Q: What does r2SCAN give for HfZrTiIr (Imm2)?
A: The average net Bader charge per Hf atom is 0.98 e, the average net Bader charge per Zr atom is 0.79 e, the average net Bader charge per Ti atom is 0.73 e and the average net Bader charge per Ir atom is -2.49 e.

Task: estimate the r2SCAN+U result for Li₃MnV(PO₄)₂F₂ (P-1, no. 2).
Answer: average net Bader charge per Li atom 0.91 e, average net Bader charge per Mn atom 1.62 e, average net Bader charge per V atom 2.06 e, average net Bader charge per P atom 3.88 e, average net Bader charge per O atom -1.56 e and average net Bader charge per F atom -0.83 e

Task: estimate the r2SCAN+rVV10 result for C₁₅H₈Br₂O₃ (P-1, no. 2).
Answer: average net Bader charge per C atom 0.16 e, average net Bader charge per H atom 0.16 e, average net Bader charge per O atom -1.18 e and average net Bader charge per Br atom -0.09 e

Task: estimate the r2SCAN result for Zr₃Rh₂Pd (Cmmm, no. 65).
Answer: average net Bader charge per Zr atom 1.55 e, average net Bader charge per Rh atom -1.63 e and average net Bader charge per Pd atom -1.38 e